{"compound": "monoclinic HfO2", "space_group": "P21/c", "system": "Lu on Hf's site next to interstitial Cu, charge +2", "method": "r2SCAN", "Bader charge of Hf (one atom 4.5 Å from the defect's centre) [e]": 2.66, "Bader charge of O (one atom 4.7 Å from the defect's centre) [e]": -1.34, "Bader charge of O (one atom 5.2 Å from the defect's centre) [e]": -1.34}
{"compound": "amorphous In-Ga oxide (In:Ga = 1:2)", "system": "O atom (bonded to 3 Ga; 2.59 Å from the defect) at interstitial H (charge -1; as a hydroxyl; nearest metals Ga at 2.4 Å, Ga at 2.5 Å, Ga at 2.6 Å, Ga at 2.6 Å and In at 2.8 Å)", "method": "r2SCAN", "remark": "such values missed their lab check; a learned potential made the glass; metals trap two of the electrons, and in HSE06 such forms are almost never as stable as charge +1; includes a lasting rearrangement of the glass", "quadrupole coupling C_Q of ¹⁷O [MHz]": 5.53, "field-gradient asymmetry η": 0.67}